Simulation summary

With GW (G0W0@r2SCAN), we obtain for AgZnGaS₃ (space group Cm, #8) a calculated largest Eg near the Fermi energy of 2.012 eV and a calculated energy of the lowest unoccupied state relative to the highest occupied state of 2.012 eV.
Calculations on a Hf₂TiN₂(001) slab (space group C2/m, #12) (16.9 Å slab) with DFT (r2SCAN) yield a work function Φ of 3.16 eV.
With r2SCAN+D3(BJ), we obtain for a HfTaAg(100) slab (space group P4/nmm, #129) (13.5 Å slab) a work function Φ of 3.74 eV.
With MACE-MPA-0 (machine-learned potential), we obtain for CrFe₄Al₆ (space group Immm, #71) a ΔEf of -0.21 eV/atom.
With DFT (r2SCAN), we obtain for a Mn₂VS₄(001) slab (space group C2/m, #12) (15.6 Å slab) (remark: doubtful) a work function Φ of 5.28 eV.
With hybrid DFT (HSE06), we obtain for the (100) surface of Cu8P (space group I4/mmm) (15.1 Å film) a calculated Eg of 0.00 eV.
With DFT-PBEsol, we obtain for TiAlCu₃ (space group R3m, #160) a crystal density of 6.785 g/cc, an average nearest-neighbor distance ⟨dNN⟩ of 2.480 Å, a unit cell dimension a of 4.193 Å, a unit-cell parameter c of 12.80 Å, a Cu–neighbour distance averaged over the 12 closest atoms of 2.690 Å and an Al–neighbour distance averaged over the 12 closest atoms of 2.694 Å.
Calculations on a NiAgCu₂(112̄0) slab (space group R3̄m, #166) (5.2 Å slab) with DFT (r2SCAN) yield a calculated Eg of 0.00 eV.
Calculations on a RhAuIn₄(101) slab (space group P4/mmm, #123) (14.8 Å slab) with DFT (r2SCAN) (remark: doubtful) yield a density of states within about 0.2 eV of the Fermi energy of 0.457 states/eV per atom.
With hybrid DFT (HSE06), we obtain for V₂AlN (space group P6₃/mmc, #194) (remark: doubtful: it includes the strain energy of another functional's geometry) a ΔEf of -0.85 eV/atom.
Calculations on Zn5CdS5Se (space group P2) with r2SCAN+D3(BJ)-ATM yield a ΔEf of -0.96 eV/atom.
With DFT (r2SCAN), we obtain for Nb₃Cr (space group Fm3̄m, #225) an atomic volume of 16.3 Å³ per atom.
With hybrid DFT (HSE06), we obtain for ordered LaCsSe₀.₂₅S₀.₇₅Te (space group R3m, #160) an alloy formation enthalpy from the R3m parent compounds LaCsSeTe and LaCsSTe of 1.095 meV atom⁻¹.
With HSE06+D3, we obtain for In₂Al₄Te₅Se (space group Cm, #8) an atomic volume of 32.3 Å³ per atom.
With r2SCAN+D3(BJ)-ATM, we obtain for a two-dimensional structure of TiMoSe₄ (space group Cm, #8) (2 ML) a calculated Eg of 0.00 eV.
With DFT-PBEsol, we obtain for YFeB (space group P4/nmm, #129) a magnetization M of 0.27 μB/atom.
With r2SCAN+D3(BJ)-ATM, we obtain for an Ir atom occupying a Mo lattice site in A15 trimolybdenum silicide (site fraction 1/24) a substitutional energy of 0.93 eV.
Calculations on ordered Cs₀.₅Li₀.₅Cl (space group P4/nmm, #129) with HISS yield a calculated Eg of 6.98 eV.
With r2SCAN+D3(BJ), we obtain for I substituting for Te (site 3 of 4) in InGa5Te4S2 (space group Cm) (25% I) a unit cell dimension a of 18.06 Å, a cell parameter along the b axis of 3.959 Å, a unit-cell parameter c of 10.28 Å, an average of the 3 shortest interatomic distances from the doping site of 2.967 Å and a lattice volume change on a per-atom basis of 1.361 %.
Calculations on the (100) surface of YTe2 (space group P4/nmm) (6.6 Å film) with DFT (r2SCAN) yield a density of states within about 0.2 eV of the Fermi energy of 0.759 states/eV per atom.
Calculations on a ZrSb(010) slab (space group Cmcm, #63) (5.2 Å slab) with hybrid DFT (HSE06) (remark: doubtful: it includes the strain energy of another functional's geometry) yield a surface formation energy of 0.96 J/m^2.
Calculations on ordered PtSe₁.₅Te₀.₅ (space group P2₁/m, #11) with HSE06+D3(BJ) yield a calculated Eg of 0.00 eV.
With DFT-PBEsol, we obtain for an In atom occupying a Sn lattice site (next to 3 S and 3 Te) in Pb₃Sn₂S₂Te₃ (space group Cm, #8) (site fraction 1/6) a unit cell dimension a of 7.529 Å, a cell parameter along the b axis of 4.350 Å, a unit-cell parameter c of 17.95 Å, an average of the 6 shortest interatomic distances from the doping site of 2.994 Å and a lattice volume change on a per-atom basis of -0.480 %.
Calculations on an YAu₈Al₂(110) slab (space group C2/m, #12) (8.1 Å slab) with SG4 (remark: doubtful: it includes the strain energy of another functional's geometry) yield a surface formation energy of 1.21 J/m^2.
With DFT (r2SCAN), we obtain for ordered Hf₀.₅Zr₁.₅Al (space group P3̄m1, #164) an atomic volume of 20.4 Å³ per atom.
Calculations on an As atom occupying a S lattice site (next to 1 Mo and 2 W) in a sheet of ordered W₀.₅Mo₀.₅STe (site fraction 1/12) with DFT (r2SCAN) yield a unit cell dimension a of 3.383 Å, a cell parameter along the b axis of 5.859 Å, a geometric thickness (center to center of the outermost atoms) of 3.479 Å, an average of the 3 shortest interatomic distances from the doping site of 2.537 Å and a relative change in area per atom of 0.957 %.
Calculations on a PdFeOTe(101) slab (space group P4/nmm, #129) (7.0 Å slab) with BEEF-vdW yield a magnetization M of 0.79 μB/atom.
With DFT (r2SCAN), we obtain for a Rh₂In₅(100) slab (space group C2/m, #12) (13.2 Å slab) a density of states within about 0.2 eV of the Fermi energy of 0.429 states/eV per atom.
Calculations on a neutral B interstitial in MgRh3B (space group Amm2) (30-atom cell) with WC yield a density of states within about 0.4 eV of the Fermi energy of 0.598 states/eV per atom.
With hybrid DFT (HSE06), we obtain for a CaH₂F₄(010) slab (space group Fddd, #70) (7.5 Å slab) a surface formation energy of 0.39 J/m^2.
With DFT-PBEsol, we obtain for Ba₃TiFe₂O₉ (space group P3̄m1, #164) a ΔEf of -2.46 eV/atom.
With DFT (r2SCAN), we obtain for a neutral C interstitial in Y8Ge5Te (space group I-4) (28-atom cell) a max. displacement of host atoms of 0.680 Å.